DFT results

Eu3Pd2P4 (space group C2/m)
functional: r²SCAN
μ_Pd: -0.07 μ_B

K2SrNpF8 (space group Pmmm)
functional: r²SCAN+U
μ_Np: 2.61 μ_B

LaAl3AmO7 (space group #4)
functional: r²SCAN
μ_Am: 6.23 μ_B

Fe14GaAl (space group #65)
functional: r²SCAN
μ_Ga: -0.12 μ_B
μ_Al: -0.15 μ_B

KCuPuS3 (space group Cmcm)
functional: r²SCAN
μ_Cu: -0.11 μ_B
μ_Pu: 4.12 μ_B

Cr2BeB2 (space group P4/mbm)
functional: r²SCAN
μ_Cr: 0.97 μ_B
μ_Be: -0.04 μ_B
μ_B: -0.06 μ_B

CuGeF6 (space group P21/c)
functional: r²SCAN
μ_Cu: 0.80 μ_B

Sr5Ga2Bi (space group #140)
functional: r²SCAN
μ_Ga: 0.09 μ_B
μ_Bi: 0.04 μ_B

NbV2Se6 (space group #12)
functional: r²SCAN+rVV10
μ_Nb: 0.17 μ_B
μ_V: 1.42 μ_B

CeMn4S8 (space group #166)
functional: r²SCAN
μ_Ce: 0.58 μ_B

K3Ag2PuBr9 (space group C2/m)
functional: r²SCAN+U
μ_Ag: -0.11 μ_B
μ_Pu: 4.49 μ_B

Sc5CBi2Sb (space group #123)
functional: r²SCAN
μ_C: -0.05 μ_B

V2FeGe (space group #11)
functional: r²SCAN
μ_Fe: 2.17 μ_B
μ_Ge: -0.03 μ_B

MgNiPd14 (space group Amm2)
functional: r²SCAN
μ_Ni: 1.19 μ_B

Sc6FeAg2 (space group #38)
functional: r²SCAN
μ_Fe: -2.06 μ_B

NaLaEuF6 (space group #143)
functional: r²SCAN
μ_Eu: 6.76 μ_B

CaCuRhO4 (space group Imma)
functional: r²SCAN
μ_Cu: 0.37 μ_B
μ_Rh: -0.30 μ_B

V2FeNiIr2Al2 (space group #115)
functional: r²SCAN
μ_V: 0.50 μ_B
μ_Ni: 0.65 μ_B

Mo4Mn2Al3C3 (space group C2/c)
functional: r²SCAN
μ_Mn: 2.75 μ_B

U3TiGe5 (space group P63/mcm)
functional: r²SCAN
μ_Ti: -0.14 μ_B

Pa2ScB6C3 (space group #191)
functional: r²SCAN
μ_Pa: 0.09 μ_B

Sr11Ca (space group #123)
functional: r²SCAN
μ_Ca: 0.06 μ_B

Ti2VCo3 (space group #123)
functional: r²SCAN
μ_Ti: -0.28 μ_B
μ_V: 0.74 μ_B

V2FeNi6 (space group #12)
functional: r²SCAN
μ_V: -0.77 μ_B
μ_Fe: 2.48 μ_B

MgMnPd14 (space group P4/mmm)
functional: r²SCAN
μ_Mn: 4.19 μ_B

BaCuHgF6 (space group #5)
functional: r²SCAN+U
μ_Cu: 0.79 μ_B

EuHCl (space group P4/nmm)
functional: r²SCAN
μ_Eu: 6.71 μ_B

Rb4KCd3F12 (space group Im-3m)
functional: r²SCAN
μ_Cd: 0.08 μ_B

RuPtIn2 (space group #123)
functional: r²SCAN
μ_Ru: 0.24 μ_B

Cs3PaCl7 (space group Cm)
functional: r²SCAN+rVV10
μ_Pa: 0.92 μ_B

ScFeSi (space group I4/mmm)
functional: r²SCAN
μ_Sc: -0.20 μ_B
μ_Fe: 2.59 μ_B
μ_Si: -0.03 μ_B

hexagonal rubidium hexafluoromanganate(IV)
functional: r²SCAN+U
μ_Mn: 2.50 μ_B